{"formula": "Mg4TeSe3", "sg": "R3m, no. 160", "xc": "r2SCAN+SOC", "undoped conductivity over relaxation time (a, 900 K) [×10¹⁸ per Ω m s]": 2e-05, "undoped conductivity over relaxation time (c, 900 K) [×10¹⁸ per Ω m s]": 1.4e-05}
{"formula": "Ba4IrAuBr2", "sg": "P2/m", "xc": "r2SCAN+rVV10", "quadrupole coupling size (Au) [MHz]": 173, "highest NQR line (Au) [MHz]": 99.5}
{"formula": "ScIrSb", "sg": "Pnma", "xc": "r²SCAN", "field gradient Vzz (Ir) [×10²¹ V/m²]": 10.2, "field gradient's asymmetry (Ir)": 0.11}
{"formula": "Mo2TiSe4S2", "sg": "P3m1, no. 156", "case": "electrons in the conduction band", "xc": "r2SCAN+SOC", "remark": "The undoped crystal's own electrons and holes change the coefficient by 10 μV/K or more up to 10²¹ per cm³ at 300 K, up to 10²¹ at 600 K and up to 10²¹ at 900 K, and the second set's often at heavier doping and lower temperature too. Those values, of which some even have their sign reversed, hang on the overlap, and on giving electrons and holes the same relaxation time. r2SCAN can close a real gap. HSE06 gives these bands a gap of 0.05 eV", "Seebeck coefficient at 600 K (doping 1e+18 per cm³) [μV/K]": 3, "Seebeck coefficient at 600 K (doping 1e+19 per cm³) [μV/K]": 2, "Seebeck coefficient at 600 K (doping 1e+20 per cm³) [μV/K]": -9}
{"formula": "FeMn2O4", "sg": "C2/c, no. 15", "xc": "r2SCAN+U", "field gradient Vzz (Fe) [×10²¹ V/m²]": -4.62, "field gradient's asymmetry (Fe)": 0.35}
{"formula": "BiLaO4", "sg": "C2/c, no. 15", "case": "point defect Pm_La, host decomposition products as atomic reservoirs", "xc": "r2SCAN with HSE06 band edges", "formation energy with Fermi level at valence band top (charge 0) [eV]": 0.12}
{"formula": "ZnPtIrSc", "sg": "Pmmm, no. 47", "xc": "r²SCAN", "field gradient Vzz (Ir) [×10²¹ V/m²]": 18.6, "field gradient's asymmetry (Ir)": 0.71}
{"formula": "As2SO6", "sg": "P2_12_12, no. 18", "xc": "r2SCAN+rVV10", "rms displacement along one axis at 298 K (As) [Å]": 0.122, "rms displacement along one axis at 298 K (S) [Å]": 0.128, "rms displacement along one axis at 298 K (O) [Å]": 0.156}
{"formula": "MgZn2Te3", "sg": "Cc", "case": "Mn on Mg's site, in the growth that favours it most", "xc": "r2SCAN+rVV10 with HSE06 band edges", "formation energy with Fermi level in mid gap [eV]": 0.05}
{"formula": "CuNiSbS3", "sg": "P212121", "case": "electrons", "xc": "r2SCAN+SOC", "remark": "The undoped crystal's own electrons and holes change the coefficient by 10 μV/K or more up to 10¹⁹ per cm³ at 600 K and up to 10²⁰ at 900 K, and the second set's often at heavier doping and lower temperature too. Those values, of which some even have their sign reversed, hang on the gap, and on giving electrons and holes the same relaxation time. r2SCAN usually makes a gap too narrow", "Seebeck coefficient at 900 K (doping 1e+18 per cm³) [μV/K]": 20, "Seebeck coefficient at 900 K (doping 1e+19 per cm³) [μV/K]": -38}
{"formula": "CrIr2Ge", "sg": "I4/mmm, no. 139", "case": "193Ir Mössbauer parameters", "xc": "r²SCAN", "quadrupole splitting (Ir) [mm/s]": 1.74, "field gradient Vzz (Ir) [×10²¹ V/m²]": 11.3, "field gradient's asymmetry (Ir)": 0.00}
{"formula": "Pd2YF8", "sg": "C2/m, no. 12", "xc": "r²SCAN", "Curie Weiss temperature [K]": 91, "magnon bandwidth [meV]": 375, "fastest magnon speed [km/s]": 41}
{"formula": "Bi3Ni", "sg": "Pnma, no. 62", "xc": "r2SCAN+rVV10", "elastic constant (C66) [GPa]": 17.0}
{"formula": "Na3Ca2RuO6", "sg": "C2/m", "xc": "r2SCAN+SOC", "orbital moments (spins along [0.28 0 1], Ru) [μB]": -0.015, "orbital moments (spins along b, Ru) [μB]": -0.014}
{"formula": "AgBa2", "sg": "Pnma, no. 62", "xc": "r²SCAN", "net moment [μB per atom]": 0.0}
{"formula": "Sn2Fe3S2", "sg": "R-3m, no. 166", "xc": "r2SCAN+SOC", "orbital moments (spins along c, Fe) [μB]": 0.064, "orbital moments (spins along a, Fe) [μB]": 0.062}
{"formula": "Ge2Sb2Se5", "sg": "P-3m1, no. 164", "xc": "HSE06+SOC", "undoped Seebeck coefficient (900 K) [μV/K]": 42}
{"formula": "Al2MgSr8", "sg": "Immm, no. 71", "xc": "r²SCAN", "volume [Å³ per atom]": 41}
{"formula": "orthorhombic ZnSb", "sg": "Pbca", "xc": "r2SCAN+SOC", "remark": "The undoped crystal's own electrons and holes change the coefficient by 10 μV/K or more up to 10¹⁹ per cm³ at 600 K and up to 10¹⁹ at 900 K, and the second set's often at heavier doping and lower temperature too. Those values, of which some even have their sign reversed, hang on the gap, and on giving electrons and holes the same relaxation time. r2SCAN usually makes a gap too narrow", "undoped Seebeck coefficient (c, 900 K) [μV/K]": 18}
{"formula": "SrLaInO4", "sg": "Pca21", "case": "Mg on In's site, in the growth that favours it most", "xc": "r2SCAN with HSE06 band edges", "remark": "further charges may be stable", "formation energy with Fermi level at valence band top (charge 0) [eV]": 1.19}
{"formula": "Ga3Zn3Pd2Ir", "sg": "P-62m, no. 189", "case": "193Ir Mössbauer parameters", "xc": "r²SCAN", "quadrupole splitting (Ir) [mm/s]": 1.55, "field gradient Vzz (Ir) [×10²¹ V/m²]": 10.1, "field gradient's asymmetry (Ir)": 0.00}
{"formula": "BiDy3Tl4S8", "sg": "R-3m, no. 166", "xc": "r2SCAN+rVV10", "remark": "4f levels left out", "computed band gap with spin-orbit coupling [eV]": 0.56}
{"formula": "Fe3Tl2S4", "sg": "Ibam, no. 72", "xc": "HSE06", "computed least direct gap [eV]": 1.78, "computed band gap with spin-orbit coupling [eV]": 1.75}
{"formula": "FeLu6Sb2", "sg": "P-62m, no. 189", "xc": "r2SCAN+SOC", "magnetic anisotropy constant [MJ/m³]": 0.73, "magnetic anisotropy energy [meV per magnetic atom]": 1.0}
{"formula": "GaZn5", "sg": "Amm2, no. 38", "xc": "r²SCAN", "elastic constant (C44) [GPa]": 21.2}
{"formula": "Li4TaNb3O12", "sg": "R3", "case": "Ti on Nb's site, site 3a at 0 0 0.86", "xc": "r2SCAN with HSE06 band edges", "unpaired electrons (charge +1)": 0.00}
{"formula": "ScKO2", "sg": "R-3m, no. 166", "case": "point defect C_O, in the growth environment that most promotes this defect", "xc": "r2SCAN with HSE06 band edges", "remark": "further charges may be stable", "formation energy with Fermi level at valence band top (charge +3) [eV]": -2.59, "formation energy with Fermi level at valence band top (charge +2) [eV]": 0.12}
{"formula": "tetragonal NbP (001)/tetragonal Cu2WS4 (001) interface", "xc": "r2SCAN+rVV10", "remark": "this method failed a lab check: work of separation", "work of separation [J/m²]": 0.41}
{"formula": "Y2CoFeO6", "sg": "C2/m", "xc": "r2SCAN+U", "elastic constant (C44) [GPa]": 74.3, "elastic constant (C55) [GPa]": 102, "elastic constant (C66) [GPa]": 34.0, "elastic constant (C15) [GPa]": -21.0, "elastic constant (C25) [GPa]": -28.5, "elastic constant (C35) [GPa]": -34.3}
{"formula": "Au2Ge2Bi", "sg": "I4/mmm", "xc": "r²SCAN", "field gradient Vzz (Au) [×10²¹ V/m²]": -14.0, "field gradient's asymmetry (Au)": 0.00, "quadrupole coupling size (Au) [MHz]": 185, "highest NQR line (Au) [MHz]": 92.3}
{"formula": "In2AuIrMg2Li2", "sg": "P-4m2, no. 115", "case": "197Au Mössbauer parameters", "xc": "r²SCAN", "quadrupole splitting (Au) [mm/s]": 0.14, "field gradient Vzz (Au) [×10²¹ V/m²]": 1.31, "field gradient's asymmetry (Au)": 0.00}
{"formula": "C", "sg": "Fd-3m, no. 227", "case": "point defect B_C, in the growth environment that most promotes this defect", "xc": "r2SCAN with HSE06 band edges", "formation energy with Fermi level at valence band top (charge 0) [eV]": 2.01, "formation energy with Fermi level at valence band top (charge -1) [eV]": 2.29}